Crystal & Space group & System & lab value & Theory & Computed lowest direct band-gap energy E$_{dir}$ [eV] \\
\hline
tetragonal TaN & #109 & (001) in-plane biaxial strain of +2.4%, no out-of-plane cell relaxation & - & PBEsol & 0.678 \\
rhombohedral CaBi$_2$HfO$_6$ & #146 & - & - & GW (G0W0 from r2SCAN) & 4.605 \\
hexagonal La2O3 & P-3m1 & +0.75% uniaxial strain along [1-100] & La2O3 (C-form, Ia-3): optical gap = 5.6 eV (film, onset of strong absorption, UV absorption edge) & r2SCAN+SOC & 4.337 \\
rhombohedral Rb$_2$Na$_2$HgAs$_2$ & #166 & fixed K$_2$Na$_2$HgAs$_2$ cell & - & HSE06 & 1.411 \\